beta-cristobalite SiO2 (#227) | DFT-r2SCAN | formation energy -3.0 eV per atom [expt.: formation enthalpy -906 kJ/mol (β cristobalite, 298 K)]
NbCd2LuO6 (#146) | DFT-HSE06 | formation energy -2.3 eV per atom